Simulation summary

According to r2SCAN, AgNi₂SbTe₄ in I-42m has a bulk modulus B of 55 GPa. At the MACE-MPA-0 (machine-learned potential) level, SnB₂MoO₆ in R-3 shows a bulk modulus B of 83 GPa. According to PBEsol, PbCuO2 in Cmmm (on the lattice of CaCuO2) has a bulk modulus B of 227 GPa. At the SevenNet-0 (machine-learned potential) level, Ti₂Sn in P6₃/mmc shows a bulk modulus B of 112 GPa. At the SevenNet-l3i5 (machine-learned potential) level, Cu₆SbSn in P-6m2 shows a bulk modulus B of 103 GPa. According to PET-OMat-S (machine-learned potential), LaFeNb₂O₇Br in P4/mmm has a bulk modulus B of 130 GPa. At the r2SCAN level, ytterbium diiodide in Pnnm shows a bulk modulus B of 21 GPa. At the r2SCAN+D3(BJ) level, Sr₂MgBr₆ in C2/m shows a bulk modulus B of 26 GPa. At the PET-MAD-S 1.6 (machine-learned potential) level, K₂LiBi in Cmcm shows a bulk modulus B of 13 GPa. At the SOGGA level, Heusler TiCu₂Al shows a bulk modulus B of 152 GPa. At the SevenNet-l3i5 (machine-learned potential) level, Ce₂Ni₄InSi₃ in P-4m2 shows a bulk modulus B of 128 GPa. According to PBEsol, Mg₃MnN₂O in P4/mmm has a bulk modulus B of 129 GPa. According to HSE06, MgSnBr6 in R-3 has a bulk modulus B of 22 GPa. At the PET-OMAD-S (machine-learned potential) level, Sr2Cu2SnGe3 in Amm2 shows a bulk modulus B of 59 GPa. At the PBEsol level, TlIn₄I₅ in R-3m shows a bulk modulus B of 18 GPa. At the r2SCAN+rVV10 level, TiSnS₂Se₂ in C2/m shows a bulk modulus B of 35 GPa. According to PET-MAD-S 1.6 (machine-learned potential), Ag₅SbS₄ in C2/m has a bulk modulus B of 66 GPa. At the r2SCAN level, MnRh₂In₄ in P4/mmm shows a bulk modulus B of 115 GPa. According to r2SCAN, Cs₂NaSbBr₆ in Fm-3m has a bulk modulus B of 18 GPa. According to SevenNet-0 (machine-learned potential), Co₇LiCu₄ in Pmm2 has a bulk modulus B of 142 GPa. According to rigid-ion Morse (force field), Zn₂SnSiO₆ in R3 has a bulk modulus B of 218 GPa. At the PET-MAD-S 1.6 (machine-learned potential) level, Ti₄PbC₂Se in P-6m2 shows a bulk modulus B of 125 GPa. According to SevenNet-0 (machine-learned potential), Cr2Ge4SeTe5 in C2/m has a bulk modulus B of 46 GPa. At the r2SCAN+D3(BJ) level, Ti₂N₂BrI in Pmm2 shows a bulk modulus B of 49 GPa.